First-principles data

DFT (r2SCAN) run on In3AgCa (space group P21/m, #11) finished: L* value = 86, CIELAB a* = -1, CIELAB b* = 0.00, C* value in CIELAB color space = 1
DFT (r2SCAN) run on Hf3TaFe8 (space group R3m) finished: computed band gap including spin-orbit coupling = 0.00 eV
hybrid DFT (HSE06) run on Ca2Si5N8 (space group P21, #4) finished: computed minimum direct band gap = 4.68 eV, computed band gap including spin-orbit coupling = 4.55 eV; vs lab value: Ca2Si5N8 (monoclinic, Cc): optical gap = 4.44 eV
DFT (r2SCAN) run on Ir2CdSe4 (space group Fd-3m, #227) finished: Vzz at the Cd nucleus = 0.00 ×10²¹ V/m², Vzz at the Se nucleus = 0.08 ×10²¹ V/m², quadrupole asymmetry parameter for selenium = 0.00
r2SCAN+rVV10 run on InMgK2Cl6 (space group R-3m, #166) finished: ΔHf = -1.9 eV/atom
hybrid DFT (HSE06) run on ordered USe0.5S0.5 (space group R-3m, #166) finished: computed energy band gap = 0.0 eV
DFT (r2SCAN) run on NiMnGe (space group P-62m, #189) finished: electronic DOS at the Fermi energy = 0.49 per eV per atom
DFT (r2SCAN) run on Ir4Mg3Ge4 (space group Immm, #71) finished: Ir–Ge nearest-neighbor distance = 2.44 angstrom, Mg–Ir nearest-neighbor distance = 2.68 angstrom
DFT (r2SCAN) run on SnRh6W (space group P4/mmm, #123) finished: L* value = 86, CIELAB a* = -2, CIELAB b* = -1, C* value in CIELAB color space = 3
DFT (r2SCAN) run on Fe2TaTi (space group Fm-3m, #225) finished: magnitude of the Ti spin magnetic moment with spin-orbit coupling = 0.64 μ_B, magnitude of the Ta spin magnetic moment with spin-orbit coupling = 0.38 μ_B, magnitude of the Fe spin magnetic moment with spin-orbit coupling = 1.40 μ_B, total spin magnetization with SOC = 1.07 μB per formula unit
DFT (r2SCAN) run on VCu3Te3S (space group R3m, #160) finished: magnitude of e²qQ/h at the V site = 1.88 MHz, highest NQR transition frequency for V = 0.403 MHz, Vzz at the Te nucleus = -3.57 ×10²¹ V/m², quadrupole asymmetry parameter for tellurium = 0.20, Vzz at the S nucleus = -3.60 ×10²¹ V/m², quadrupole asymmetry parameter for sulfur = 0.00
r2SCAN+rVV10 run on Sn2Au3Sb2 (space group C2/m, #12) finished: ε2^inter(0.5 eV) = 74, ε2^inter(0.75 eV) = 70, ε2^inter(1 eV) = 56, ε2^inter(1.25 eV) = 43, ε2^inter(1.5 eV) = 34, ε2^inter(2 eV) = 26